First-principles data

LDA predicts that Bi3Te2Se (P3m1) (ε_biax = -0.5% in the (0001) plane) has a cell volume per atom of 31.2 Å³/atom. PBEsol gives GaAl3Sb2As2 (Pm) a cell volume per atom of 25.9 Å³/atom. PET-OMat-S (machine-learned potential) predicts that B2AsSb (R3m) has a cell volume per atom of 16.2 Å³/atom. MACE-MPA-0 (machine-learned potential) gives RbZn2AsSe (I-4m2) a cell volume per atom of 30.4 Å³/atom.